First-principles data

## K2HgSnSe4 (space group I-42m)
r²SCAN+rVV10 results
bulk modulus B0: 26 GPa

## LaCu6 (space group P21/c)
r²SCAN results
bulk modulus B0: 105 GPa

## PtSi2 (space group Pnnm)
r²SCAN results
bulk modulus B0: 161 GPa

## KRuP (space group P4/nmm)
r²SCAN results
bulk modulus B0: 21 GPa

## SrMg6Zn2 (space group P4/mmm)
r²SCAN+rVV10 results
bulk modulus B0: 41 GPa

## Ba4Bi3 (space group I-43d)
r²SCAN+rVV10 results
bulk modulus B0: 28 GPa

## LaNiIn (space group P-62m)
r²SCAN+rVV10 results
bulk modulus B0: 80 GPa

## CaPb3Te4 (space group Cmmm)
r²SCAN+rVV10 results
bulk modulus B0: 44 GPa

## Ca4Ti3SnSi4O20 (space group P-1)
r²SCAN results
bulk modulus B0: 132 GPa

## HgTl2 (space group I4/mmm)
r²SCAN+rVV10 results
bulk modulus B0: 37 GPa

## HfNi3P2 (space group C2/m)
r²SCAN results
bulk modulus B0: 206 GPa

## Lu4Hf3O12 (space group P-1)
r²SCAN results
bulk modulus B0: 185 GPa

## rock-salt tin(II) telluride
r²SCAN results
bulk modulus B0: 44 GPa
observed: bulk modulus = 43.5 GPa (cubic, 300 K)

## Mn2ScO6 (space group P-31m)
r²SCAN results
bulk modulus B0: 192 GPa

## Tl2B2Se7 (space group C2/c)
r²SCAN results
bulk modulus B0: 20 GPa

## AgZn2AlTe4 (space group I-42m)
r²SCAN results
bulk modulus B0: 49 GPa

## Pt3SnBi5 (space group P31m)
GGA-PBEsol results
bulk modulus B0: 63 GPa

## Mo2Co3Si (space group P63/mmc)
GGA-PBEsol results
bulk modulus B0: 291 GPa

## Sc2CuGa8 (space group P4/mmm)
r²SCAN results
bulk modulus B0: 85 GPa

## Ta3Ru4Cu (space group Pmmm)
r²SCAN results
bulk modulus B0: 260 GPa

## W15RhB16 (space group C2)
r²SCAN results
bulk modulus B0: 352 GPa

## thorium sesquisulfide (space group Pnma)
r²SCAN+rVV10 results
bulk modulus B0: 103 GPa

## GdNi5 (space group P6/mmm)
r²SCAN results
bulk modulus B0: 163 GPa

## EuPd2Si2 (space group I4/mmm)
r²SCAN results
bulk modulus B0: 115 GPa

## potassium plumbite (space group P-1)
r²SCAN+rVV10 results
bulk modulus B0: 27 GPa

## Ni3Ir2 (space group C2/m)
r²SCAN results
bulk modulus B0: 275 GPa

## Li3Fe2F7 (space group C2/c)
r²SCAN+U results
bulk modulus B0: 63 GPa

## KSc4Te6 (space group Cmcm)
r²SCAN+rVV10 results
bulk modulus B0: 43 GPa

## Ca3Mo2O7 (space group Cc)
r²SCAN+U results
bulk modulus B0: 155 GPa

## Sn4SbSe7 (space group Cm)
r²SCAN+rVV10 results
bulk modulus B0: 34 GPa

## Ta2Se (space group P4/nmm)
r²SCAN+D4 results
bulk modulus B0: 79 GPa

## La3FeO6 (space group Cmc21)
r²SCAN+U results
bulk modulus B0: 123 GPa